Computed values

Within rev-vdW-DF2, NHNH* → 2 NH* on Cu(111) is found to have a breaking N–N bond length in the transition state of 1.88 Å, a TS imaginary mode frequency with a frozen slab (absolute value) of 482 cm⁻¹, a Q_ads^TS (Bader, net) of -1.00 e and a ZPE correction to Ea,fwd of -0.07 eV.

Within rev-vdW-DF2, dissociation of adsorbed N2H4 into 2 adsorbed NH2 on Mo(110) at an O precoverage of 10.7 nm⁻² (cell cross-section 1.12 nm^2) (remark: the layer has a lower arrangement that the search missed) is found to have a breaking N–N bond length in the transition state of 1.90 Å, a TS imaginary mode frequency with a frozen slab (absolute value) of 477 cm⁻¹, a Q_ads^TS (Bader, net) of -0.14 e and a ZPE correction to Ea,fwd of -0.15 eV.